With DFT (r2SCAN), we obtain for Ga₂Zr₅Si (Cmcm, No. 63) a crystallographic density D_x of 6.47 g/cm^3, an energy relative to competing phases of 8 meV/atom, a cohesive energy per atom of 5.53 eV per atom and an electronic DOS g(E_F) of 0.53 per eV per atom.

Calculations on PdLi₂Cl₆ (C2, No. 5) with r2SCAN+rVV10 yield a crystallographic density D_x of 2.91 g/cm^3 and a cohesive energy per atom of 3.00 eV per atom.